According to MACE-MPA-0 (machine-learned potential), Mo$_{2}$RuNi (space group Cmmm) has a bulk modulus of 251 GPa.

At the DFT-PBEsol level, Ta$_{2}$TiMo$_{3}$ (space group P4/mmm) shows a bulk modulus of 223 GPa.